DFT results

According to DFT-r2SCAN, orthorhombic Al<sub>7</sub>Ag<sub>5</sub>Ba (space group Imm2) has a permittivity at 633 nm (ε1) of -7.7 and a permittivity at 633 nm (ε2) of 30. According to DFT-r2SCAN, rhombohedral Al<sub>4</sub>Ta<sub>2</sub>C<sub>5</sub> (space group R-3m) has a permittivity at 633 nm (ε1) of 10 and a permittivity at 633 nm (ε2) of 5.0. At the DFT-r2SCAN level, tetragonal CoMnTa<sub>4</sub> (space group I422) shows a permittivity at 633 nm (ε1) of -3.0 and a permittivity at 633 nm (ε2) of 28. According to DFT-r2SCAN, HfPdZn2 (space group F-43m) has a permittivity at 633 nm (ε1) of -6.4 and a permittivity at 633 nm (ε2) of 13. At the DFT-r2SCAN level, Zr3Tc2Al (space group P4/mmm) shows a permittivity at 633 nm (ε1) of 17 and a permittivity at 633 nm (ε2) of 27. According to DFT-r2SCAN, orthorhombic AuWTa<sub>2</sub> (space group Cmmm) has a permittivity at 633 nm (ε1) of -2.2 and a permittivity at 633 nm (ε2) of 24. According to DFT-r2SCAN, hexagonal Ni<sub>4</sub>ScB (space group P6/mmm) has a permittivity at 633 nm (ε1) of -8.5 and a permittivity at 633 nm (ε2) of 25. At the r2SCAN+rVV10 level, BaSrAs4 (space group Pm) shows a permittivity at 633 nm (ε1) of 9.4 and a permittivity at 633 nm (ε2) of 8.8. At the DFT-r2SCAN level, trigonal Au<sub>2</sub>Mg<sub>2</sub>Ca<sub>3</sub>P<sub>4</sub> (space group P-3m1) shows a permittivity at 633 nm (ε1) of 13 and a permittivity at 633 nm (ε2) of 2.9. According to r2SCAN+rVV10, monoclinic Ni<sub>2</sub>MgCa<sub>3</sub> (space group C2/m) has a permittivity at 633 nm (ε1) of -5.5 and a permittivity at 633 nm (ε2) of 9.4. At the DFT-r2SCAN level, YP2 (space group P21/c) shows a permittivity at 633 nm (ε1) of 17 and a permittivity at 633 nm (ε2) of 12. According to r2SCAN+rVV10, BaPdAgSb2 (space group P4/nmm) has a permittivity at 633 nm (ε1) of -1.8 and a permittivity at 633 nm (ε2) of 6.1.